vdW-DF-cx gives Al substituting for Cd in PbCdI4 (C2/m) (1 in 6) a substitution energy of 0.60 eV.
r2SCAN meta-GGA predicts that silver on the magnesium site (Ag_Mg) in Mg4CuGa (I422) (1 in 16) (remark: doubtful) has a substitution energy of 0.12 eV.
MACE-MPA-0 (machine-learned potential) predicts that rhodium on the iridium site (Rh_Ir) in IrPt (P4/nmm) (1 in 16) has a substitution energy of -0.11 eV.
HSE06 hybrid DFT gives tin on the tantalum site (Sn_Ta) (site 2 of 2) in HfTa2NbC4 (Pmm2) (1 in 8) a substitution energy of 5.68 eV.
MACE-MPA-0 (machine-learned potential) gives Ag substituting for Pt in PtPd3Al3Si (R3) (1 in 4) a substitution energy of 2.23 eV.
r2SCAN meta-GGA predicts that indium on the germanium site (In_Ge) in ordered RuGe0.25Si0.75 (P4/mmm) (1 in 4) (remark: doubtful) has a substitution energy of 0.83 eV.
r2SCAN meta-GGA predicts that titanium on the manganese site (Ti_Mn) in V6MnIn (Pm-3) (1 in 4) has a substitution energy of 0.16 eV.
HSE06 hybrid DFT gives arsenic on the antimony site (As_Sb) (site 3 of 3) in La2Ir3AgSb4 (C222) (1 in 12) (remark: doubtful: it includes the strain energy of another functional's geometry) a substitution energy of -0.02 eV.
HSE06 hybrid DFT predicts that arsenic on the antimony site (As_Sb) (next to 3 K and 8 Rb) in Rb4KNaSb2 (P-6m2) (1 in 8) has a substitution energy of 0.37 eV.
DFT-LDA predicts that tin on the antimony site (Sn_Sb) in Na2ScSbTe4 (P2/m) (1 in 4) (remark: doubtful: it includes the strain energy of another functional's geometry) has a substitution energy of -0.09 eV.
MS-PBEl gives silver on the iridium site (Ag_Ir) (14-fold site) in RuIr2NiAl4 (P4mm) (1 in 8) (remark: doubtful: it includes the strain energy of another functional's geometry) a substitution energy of 2.28 eV.
DFT (PBEsol) gives lutetium on the scandium site (Lu_Sc) in Mg3Sc3Rh2 (P-62m) (1 in 9) a substitution energy of 0.13 eV.
r2SCAN+rVV10 predicts that magnesium on the manganese site (Mg_Mn) in MnIr3 (I4/mmm) (1 in 8) has a substitution energy of 0.43 eV.
DFT (PBEsol) predicts that magnesium on the bismuth site (Mg_Bi) (3-fold site) in pilsenite (Bi4Te3) (R-3m) (1 in 16) has a substitution energy of 0.41 eV.
r2SCAN+SOC predicts that aluminum on the tin site (Al_Sn) in AuInSn (P42/mmc) (1 in 8) (remark: doubtful) has a substitution energy of -0.35 eV.
r2SCAN+rVV10 gives chlorine on the fluorine site (Cl_F) in Rb2NbF6 (P-3m1) (1 in 18) a substitution energy of 2.28 eV.
DFT-LDA predicts that phosphorus on the germanium site (P_Ge) (site 2 of 9) in Ge9Si5 (Cm) (1 in 27) (remark: doubtful: it includes the strain energy of another functional's geometry) has a substitution energy of 0.52 eV.
optB88-vdW gives molybdenum on the manganese site (Mo_Mn) in L21 Co2MnGa (1 in 8) (remark: doubtful: it includes the strain energy of another functional's geometry) a substitution energy of 0.28 eV.
MACE-MPA-0 (machine-learned potential) predicts that Au substituting for Co in L12 TiCo3 (Pm-3m) (1 in 24) has a substitution energy of 0.32 eV.
r2SCAN meta-GGA predicts that cadmium on the silver site (Cd_Ag) (12-fold site) in Ag3Cu4 (I4/mmm) (1 in 15) has a substitution energy of -0.22 eV.
HSE06 hybrid DFT gives vanadium on the aluminum site in AgAlTe2 (I-42d) (1 in 8) a substitution energy of 0.28 eV.
r2SCAN+D3(BJ) predicts that chlorine on the sulfur site (Cl_S) (next to 3 Hf) in HfPt2S2Se4 (P3m1) (1 in 8) has a substitution energy of 0.19 eV.
rVV10 predicts that bismuth on the tellurium site (Bi_Te) (site 2 of 2) in Ge8SSe5Te2 (Pm) (1 in 4) has a substitution energy of 1.34 eV.
r2SCAN+SOC predicts that titanium on the hafnium site (Ti_Hf) in YHfB4 (P-3m1) (1 in 9) (remark: doubtful: it includes the strain energy of another functional's geometry) has a substitution energy of 0.25 eV.